Computed values

compound  space group  system  method  result  observed
trigonal KYCu$_2$As$_2$  P$\bar{3}$m1  -  r²SCAN  net magnetization 0.0 μ_B/atom  -
trigonal K$_2$BaTe$_2$  P$\bar{3}$m1  -  r²SCAN  volume 44 Å^3/atom  -
vacancy-ordered double perovskite potassium hexachlorohafnate(IV)  -  -  r2SCAN+rVV10  formation energy from the elements -2.3 eV atom⁻¹  formation enthalpy -2.254 eV/atom (298 K)
tetragonal BaMg$_4$SiAs$_2$  P4/mmm  -  r2SCAN+rVV10  formation energy from the elements -0.8 eV atom⁻¹  -
orthorhombic Rh$_2$As$_3$  Pbcn  -  GGA-PBE  volume 18 Å^3/atom  -
trigonal AlGeSbO$_6$  P312  -  r²SCAN  formation energy from the elements -2.0 eV atom⁻¹  -
cubic YRuAl$_3$  Pm$\bar{3}$m  -  r²SCAN  formation energy from the elements -0.6 eV atom⁻¹  -
hexagonal LuOs$_3$Be$_2$  P6/mmm  non-spin-polarized  r²SCAN  volumetric mass density 14.60 g/cm^3; cohesive energy per atom 6.22 eV atom⁻¹; D(E$_F$) 0.59 per eV per atom  -
trigonal Ba$_4$Ta$_2$O$_9$  P321  non-spin-polarized  r²SCAN  calculated bandgap energy 4.1 eV  -
Rb2CdBr2F2  I4/mmm  -  r2SCAN+rVV10  formation energy from the elements -2.2 eV atom⁻¹  -
rhombohedral NiCrF$_6$  R$\bar{3}$  -  r2SCAN+U fit to orders, mean field  T$_C$^MFA (total-energy mapping) 55 K  -
rhombohedral Ta$_2$VB$_4$C  R$\bar{3}$m  -  r²SCAN  net magnetization 0.0 μ_B/atom  -
monoclinic CoMnSe$_3$  Cc  -  r²SCAN  volume 24 Å^3/atom  -
cubic InTaO$_3$  Pm$\bar{3}$m  -  r²SCAN  formation energy from the elements -2.3 eV atom⁻¹  -
CoHf(BO3)2  R-3  -  GGA-PBE  net magnetization 0.0 μ_B/atom  -
tetragonal CsAgBr$_2$  P4/nmm  -  HSE06 under pressure (with r2SCAN+rVV10's cells and pressures)  dE_g/d ln V of the lowest direct gap (HSE06) -1.90 eV  -
SrAgSeF  P4/nmm  -  r²SCAN  volumetric mass density 6.04 g/cm^3; cohesive energy per atom 4.28 eV atom⁻¹  -
monoclinic yttrium polyphosphate  Cc  -  r2SCAN0  calculated E$_g$^dir 8.85 eV; volumetric mass density 2.83 g/cm^3; energy relative to competing phases 7 meV atom⁻¹  -
BaNi4Se6  C2/m  -  r²SCAN  formation energy from the elements -0.7 eV atom⁻¹  -
tetragonal Au$_2$IBr  P$\bar{4}$2$_1$m  -  HSE  calculated bandgap energy 2.4 eV  -
trigonal CaVP$_2$Se$_6$  P$\bar{3}$1c  -  r2SCAN+rVV10  calculated E$_g$^dir 1.23 eV  -
CoHfF6  P21/c  -  r2SCAN+U  bulk modulus K 12 GPa  -
KInTe2  I4/mcm  -  r²SCAN  bulk modulus K 19 GPa  -
trigonal Na$_3$Tm$_5$Ag$_2$Te$_{10}$  P$\bar{3}$m1  -  HSEsol  volume 30 Å^3/atom  -
rhombohedral Na$_2$(N$_3$)F  R$\bar{3}$m  -  r²SCAN  formation energy from the elements -1.1 eV atom⁻¹  -
monoclinic Cs$_3$PaO$_4$  C2  -  r²SCAN  net magnetization 0.0 μ_B/atom  -
orthorhombic BeGeN$_2$  Pna2$_1$  -  r²SCAN  minimum principal strain per unit electric field along the polar axis -0.5 pC/N; maximum thickness-shear electromechanical coupling coefficient k² 0.2 %; largest thin-film transverse piezoelectric coefficient e31,f 0.24 C/m2; maximum energy harvesting figure of merit e$_{31}$,f²/ε 0.7 GPa  -
tetragonal Sr$_2$TiTaO$_6$  I4/m  -  r²SCAN  net magnetization 0.0 μ_B/atom  -
tetragonal ZrCrH$_8$  I$\bar{4}$  -  r²SCAN  volume 7 Å^3/atom  -
tetragonal DyO(OH)  P$\bar{4}$2$_1$m  -  r²SCAN  formation energy from the elements -2.9 eV atom⁻¹  -
triclinic K$_3$Hg$_2$Sc$_3$O$_8$  P$\bar{1}$  -  r²SCAN  volume 15 Å^3/atom  -
tetragonal KCaCo$_2$N$_2$  P$\bar{4}$m2  -  r²SCAN  volume 17 Å^3/atom  -